| Compound | Symmetry | measured | Functional | Remark | ΔEf [eV atom⁻¹] |
|---|---|---|---|---|---|
| CuAu-ordered InGaSb2 | P-4m2 | - | DFT-LDA | doubtful: it includes the strain energy of another functional's geometry | -0.10 |
| Mg2Cu4S3Te3 | P3m1, #156 | - | DFT-LDA | doubtful: it includes the strain energy of another functional's geometry | -0.38 |
| KHfPBr2 | P-6m2, #187 | - | PET-MAD-S 1.6 (machine-learned potential) | - | -1.43 |
| Cd5MgS5Se | P3m1, #156 | - | DFT-LDA | doubtful: it includes the strain energy of another functional's geometry | -0.79 |
| RuNiGe4 | R-3m, #166 | - | DFT (PBE) | doubtful: it includes the strain energy of another functional's geometry | -0.08 |
| CaPbZrHfO6 | I-4, #82 | - | DFT (PBEsol) | - | -2.99 |
| Mg2Sb | I4/mmm | - | PET-OMAD-S (machine-learned potential) | - | -0.31 |
| ideal β-cristobalite GeO2 | Fd-3m, #227 | GeO2 (hexagonal, P3121): formation enthalpy = -551 kJ/mol (298 K) | DFT (PBEsol) | - | -1.54 |
| HfMo2Cr | P2/m, #10 | - | DFT (PBE) | doubtful: it includes the strain energy of another functional's geometry | 0.15 |
| Ga5AlSb6 | Cm | - | DFT (PBE) | - | -0.15 |
| Mg2PrFeIn2 | P-62m, #189 | - | DFT (PBE) | - | -0.12 |
| Dy2CrSbO7 | Imma, #74 | - | PBE+U | - | -3.05 |
| K2CdZnBi2 | P-6m2, #187 | - | PET-MAD-S 1.6 (machine-learned potential) | - | -0.39 |
| MgSiAs2 | Pna21 | - | DFT-LDA | - | -0.30 |
| Co4NiSi10 | I4/m | - | rSCAN | doubtful: it includes the strain energy of another functional's geometry | -0.42 |
| La3YO4Cl4 | I4mm | - | MACE-MPA-0 (machine-learned potential) | - | -3.29 |
| CdZn4Se5 | I-4m2, #119 | - | PET-OMAD-S (machine-learned potential) | - | -0.64 |
| CoNiGeSi | Pm | - | DFT-LDA | - | -0.51 |
| K2Co2F7 | C2, #5 | - | PBE+U | - | -2.62 |
| NiWMoAl | F-43m | - | SevenNet-l3i5 (machine-learned potential) | - | 0.00 |
| CoIrPAs | Pmm2 | - | TPSS | doubtful: it includes the strain energy of another functional's geometry | -0.19 |
| Co3Ru | P-6m2, #187 | - | DFT-LDA | doubtful: it includes the strain energy of another functional's geometry | 0.12 |
| RuCoNi | I4mm, #107 | - | DFT-LDA | doubtful: it includes the strain energy of another functional's geometry | 0.13 |
| InGa7S8 | P3m1, #156 | - | DFT-LDA | doubtful: it includes the strain energy of another functional's geometry | -0.72 |
| Ru2Ir2Co | R3m, #160 | - | DFT (PBEsol) | - | 0.06 |
| ZrIr6Ge3Si3 | P-6m2, #187 | - | PET-OMat-S (machine-learned potential) | - | -0.31 |
| Al3PN2 | Cmc21, #36 | - | SCAN | doubtful: it includes the strain energy of another functional's geometry | -1.24 |
| ReSSe | P-3m1, #164 | - | optB88-vdW | - | -0.27 |
| In5P2As3 | Imm2, #44 | - | DFT (PBEsol) | doubtful: it includes the strain energy of another functional's geometry | -0.18 |
| NaCl-type CuCl | - | CuCl (zincblende, F-43m): formation enthalpy = -134.7 kJ/mol (298 K) | optB88-vdW | - | -0.44 |
| ZrTiN2 | P4/mmm, #123 | - | DFT (PBEsol) | - | -1.88 |
| CdSnMgO3 | P4mm | - | PBE+D3(BJ) | - | -1.50 |